Simulation summary

Crystal; Symmetry; Theory; Remark; Energy relative to the composition-weighted average of YSc₄In₃N₈ and YSc₄Al₃N₈ in their Pm forms [meV/atom]
YSc₄Al₂InN₈; Pm, monoclinic; r2SCAN+rVV10; doubtful: it includes the strain energy of another functional's geometry; 9.947
YSc₄AlIn₂N₈; Pm, monoclinic; DFT-HSE06; doubtful: it includes the strain energy of another functional's geometry; 10.86